CHOH adsorbed on Ir(111) precovered with 1.9 acac per nm², 1.61 nm² cell, acac: acetylacetonate by rev-vdW-DF2 -> shortest bond from adsorbate C to surface Ir 2.05 Å, shortest bond from adsorbate O to surface Ir 2.24 Å, C-H bond length within the adsorbate 1.10 Å, C-O bond length within the adsorbate 1.45 Å, O-H bond length within the adsorbate 1.02 Å